Simulation summary

formula & symmetry & case & functional & remark & result \\
\hline
trigonal Ti3CN2 & P-3m1, No. 164 & neutral Ti-site vacancy (V_Ti) (site 1 of 3), 48-site supercell, all Δμ = 0 relative to the elemental phases & SevenNet-0 (machine-learned potential) & - & energy of formation 4.21 eV \\
orthorhombic ZrHfO4 & Cmmm, No. 65 & - & PBE & - & unit cell dimension a 6.896 Å; unit cell dimension b 6.911 Å; c 3.245 Å \\
hexagonal PdBaNaH3 & P63/mmc, No. 194 & Sr-on-Na substitution (Sr_Na), 1/6 substitution & PBE & - & unit cell dimension a 6.046 Å; c 6.399 Å; average nearest-neighbor distance at the 6-coordinate dopant site 2.579 Å; relative change in mean atomic volume 1.789 % \\
triclinic HfSiC2 & P1, No. 1 & P-on-C substitution (P_C) (site 6 of 8), 1/16 substitution & PBEsol & - & unit cell dimension a 3.309 Å; unit cell dimension b 5.852 Å; c 10.90 Å; average nearest-neighbor distance at the 4-coordinate dopant site 2.395 Å; relative change in mean atomic volume 0.028 % \\
rhombohedral VGe2Sb & R3m, No. 160 & - & PBE & doubtful: it includes the strain energy of another functional's geometry & heat of formation 0.22 eV atom⁻¹ \\
rhombohedral GeSb2SeTe3 & R3m, No. 160 & two-dimensional crystal, 2 ML & HSE06 & - & computed band gap 0.00 eV \\
tetragonal TiZrPb2O6 & P4mm, No. 99 & Al-on-Pb substitution (Al_Pb), 1/6 substitution & PBE & doubtful: it includes the strain energy of another functional's geometry & substitutional energy -0.78 eV \\
Ge5SiN8 & R-3m & - & PBE & - & unit cell dimension a 5.818 Å; c 14.23 Å \\
monoclinic Pd2BaAs2 & P2/m, No. 10 & neutral Ba-site vacancy (V_Ba), 30 atoms per supercell & r2SCAN & - & electronic DOS in a window of about ±0.4 eV centered on the Fermi energy 0.454 states/eV per atom \\
(010)-oriented monoclinic TaAsP surface & C2/m, No. 12 & 10.0 Å slab & MACE-MPA-0 (machine-learned potential) & - & surface energy per unit area 1.60 J m-2 \\
SbSe3 & P4/mmm & (100) surface, 5.8 Å film & PET-OMAD-S (machine-learned potential) & - & surface energy per unit area 0.27 J m-2 \\
Cs2MgZnF6 & Fm-3m & - & PBEsol+U & - & CsMgF3–CsZnF3 mixing energy (Pm-3m endmembers as reference) 0.697 meV per atom \\